First-principles data

[DFT (r2SCAN)] monoclinic ZrHfSe₄ [P2₁/m], (010) slab, film thickness 5.9 Å: electron affinity χ = 4.35 eV
[DFT (LDA)] orthorhombic SiGe [Imm2], (110) slab, H-passivated thin film, t = 10.3 Å: electron affinity χ = 3.87 eV
[RPBE] trigonal AlIn₂P₂As [P3m1], (11-20) slab, film thickness 4.1 Å: electron affinity χ = 3.36 eV
[DFT (PBE)] rhombohedral AgIrLa₂Sb₂ [R3m], (11-20) slab, film thickness 4.7 Å: electron affinity χ = 2.74 eV